Simulation summary

SnAgAuInBi (P3m1, No. 156) was studied in r2SCAN+D3(BJ)-ATM, where its formation energy equals 0.1 eV/atom.
Within mBEEF, La₄PdSeSO (P-1, No. 2) (remark: doubtful: it includes the strain energy of another functional's geometry) is found to have a formation energy of -1.9 eV/atom.
Within PET-MAD-S 1.6 (machine-learned potential), ScZr2Zn3 (P4/mmm) is found to have a formation energy of -0.4 eV/atom.
BaSr₂Ag₃O₆ (C2/m, No. 12) was studied in r2SCAN+rVV10 (remark: doubtful: it includes the strain energy of another functional's geometry), where its formation energy equals -1.7 eV/atom.